First-principles data

Within PBEsol, In3GaN3As (P3m1) (+2% biaxial strain in the (11-20) plane, other dimensions held) is found to have a lowest zone-center optical phonon frequency (negative if imaginary) of 33.74 1/cm.
Sr2SbNbO6 (Pmm2) was studied in PBE, where its mass per unit volume equals 4.780 g/cm³, its average nearest-neighbor distance equals 2.074 Å, its lattice parameter a equals 4.038 Å, its unit cell dimension b equals 8.026 Å, its unit-cell parameter c equals 5.208 Å and its avg. NN distance at the Sb site (5 neighbors) equals 2.235 Å.
Within PBEsol, ordered Ga0.75Al0.25N (Pm) (+4.5% shear strain between [010] and [001]) is found to have a calculated energy gap of 2.25 eV. As measured, Ga0.75Al0.25N (alloy) has an optical gap of 4.2 eV (film, nanostructure, 10 K, approximate absorption edge, waveguide layer in GaN quantum dot heterostructure, photoluminescence excitation).
Within GW (G0W0@LDA), ordered MgS0.5Se0.5 (P3m1) (at 4 GPa) is found to have a calculated energy gap of 4.25 eV.
Within PET-MAD-S 1.6 (machine-learned potential), a 2D slab of ZrS2 is found to have a lowest zone-center optical phonon frequency (negative if imaginary) of 164.1 1/cm.
Within PBE, ZrTaC2 (P4/mmm) is found to have a cell volume per atom of 12.0 Å³/atom.
InGa3Se3S (P3m1) (at 6 GPa) was studied in GW (G0W0@PBEsol), where its calculated energy gap equals 1.27 eV.
ZnCdGaIn3O8 (R3m) was studied in r²SCAN+D3(BJ) (remark: without LO-TO splitting), where its highest optical phonon frequency at Γ equals 663 1/cm.
ordered Ge0.5Si2.5N4 (R-3m) (-1% biaxial strain in the (0001) plane) was studied in HSE06@PBE, where its calculated energy gap equals 3.87 eV.
Mg5CdO6 (C2/m) (+0.75% biaxial strain in the (001) plane) was studied in PET-MAD-S 1.6 (machine-learned potential), where its strain energy per atom equals 1.250 meV per atom and its mean in-plane stress (negative in compression) equals 2.598 GPa.
Within PBE+U, Na2NiSbF7 (Imma) is found to have a maximum local spin moment of 1.830 Bohr magnetons.
SbSe3 (P4/mmm) (+3.6% shear strain between [001] and [100]) was studied in PET-OMat-S (machine-learned potential), where its strain energy per atom equals 0.765 meV per atom and its tangential stress equals 0.280 GPa.